## W2IrPt [P4/mmm], (110) surface, 3.9 Å film
DFT (PBEsol) results
surface energy: 3.17 J/m2

## PtKF<sub>6</sub> [R-3m]
OFR2 results
density of states within about 0.4 eV of the Fermi level: 0.907 states/eV per atom

## Sn<sub>2</sub>Si<sub>6</sub>C<sub>7</sub>Ge [Cm], Ge<sub>Sn</sub> (q = 0) center (site 1 of 2), 32-atom cell
hybrid DFT (HSE06) results
density of states within about 0.4 eV of the Fermi level: 0.042 states/eV per atom

## Ba<sub>4</sub>SbS<sub>2</sub> [Cmcm], (0 1 0)-oriented surface, 14.6 Å film
PET-OMat-S (machine-learned potential) results
surface energy: 0.32 J/m2

## BiLaO<sub>2</sub>I<sub>2</sub> [P4mm]
HSE06+D3 results
lattice constant a: 4.055 Å
lattice constant c: 9.454 Å
density: 6.770 g/cm³
mean distance to the nearest neighbour: 2.708 Å
mean distance from I to its 17 nearest neighbours: 3.907 Å

## AlPd<sub>2</sub> [Pnma], Sb<sub>Pd</sub> center (site 2 of 2), 1 in 16
hybrid DFT (HSE06) results
substitution energy: 1.31 eV

## AgNO<sub>3</sub> [P2<sub>1</sub>2<sub>1</sub>2], (0 0 1)-oriented surface, 20.4 Å film
hybrid DFT (HSE06) results
surface energy: 0.17 J/m2

## YSbS<sub>3</sub> [P2<sub>1</sub>/m], (0 1 0)-oriented surface, 12.2 Å film
DFT-LDA results
electron affinity: 3.86 eV

## ordered PbS<sub>0.8</sub>Te<sub>0.2</sub> [Immm]
PET-OMAD-S (machine-learned potential) results
lowest optical phonon at the zone centre (negative if imaginary): -25.46 cm⁻¹

## ordered PdIn<sub>0.75</sub>Al<sub>0.25</sub> [P4/mmm], Cd<sub>In</sub> center (next to 1 Al, 5 In and 8 Pd), 1 in 12
r2SCAN+SOC results
remark: doubtful: it includes the strain energy of another functional's geometry
substitution energy: 0.05 eV

## SnTiMg<sub>2</sub> [P4/mmm], In<sub>Mg</sub> center, 1 in 16
DFT (r2SCAN) results
density of states within about 0.4 eV of the Fermi level: 0.596 states/eV per atom

## cubic antiperovskite Ca<sub>3</sub>GeO, Sc<sub>Ca</sub> center, 1 in 24
AM05 results
remark: doubtful: it includes the strain energy of another functional's geometry
substitution energy: 0.42 eV

## Pd2SeS3 [Pc], neutral Se vacancy, 24-atom cell
optB88-vdW results
theoretical gap between filled and empty levels: 0.000 eV

## Nb3W4 [R-3m], (10-11) surface, 7.7 Å film
DFT (PBEsol) results
surface energy: 3.67 J/m2

## Au<sub>2</sub>Pd<sub>2</sub>Ca<sub>7</sub> [Imm2]
hybrid DFT (HSE06) results
theoretical band gap: 0.00 eV

## In<sub>2</sub>Te [C2/m], (0 0 1)-oriented surface, 12.4 Å film
DFT (PBEsol) results
remark: doubtful
work function: 4.32 eV